| compound | symmetry | system | functional | remark | WF [eV] |
|---|---|---|---|---|---|
| Ba2IrAuGe | P4/nmm | (110) surface, 6.5 Å thick layer | HSE12s | - | 2.5 |
| In5P4As | I-4 | (100) surface, 4.7 Å thick layer | r²SCAN | - | 4.5 |
| Pd3Ag4 | Immm | (010) surface, 9.9 Å film | r²SCAN | - | 4.7 |
| ScHfIr2 | P4/mmm | (110) surface, 6.6 Å thick layer | r2SCAN+SOC | - | 4.4 |
| TiNi5 | - | thin (010)-oriented layer, around 10 angstroms thick, outermost nickel swapped out for copper | GGA-PBEsol | - | 4.6 |
| Y2InSn2 | P4/mbm | (100) surface, 11.6 Å thick layer | HSE | - | 3.4 |
| MoCo3Ni4 | I4/mmm | (100) surface, 6.9 Å thick layer | HSE | - | 4.2 |
| HfPt2Au | P4/mmm | (110) surface, 9.7 Å film | r2SCAN+SOC | - | 4.8 |
| Sc3Ir2In3 | P-62m | (10-10) surface, 19.2 Å thick layer | LDA | - | 3.4 |
| MoReS3Te | Pm | isolated sheet, number of layers: 5 | rVV10 | doubtful | 4.0 |
| TiRu3Al2 | P-3m1 | (11-20) surface, 8.5 Å thick layer | MS0 | - | 4.7 |
| V2MoO6 | P4_2/mnm | (001) surface, 4.1 Å thick layer | r²SCAN | - | 4.2 |
| LaYRuCu | F-43m | (110) surface, 7.3 Å film | GGA-PBEsol | - | 3.2 |
| Ir3PtAl4 | P4/mmm | (110) surface, 8.2 Å thick layer | HSE | - | 5.1 |
| YZrBi | P4/nmm | (100) surface, 6.5 Å thick layer | r²SCAN | - | 3.7 |
| MgNiN | P4/mmm | (110) surface, 13.2 Å thick layer | LDA | - | 4.4 |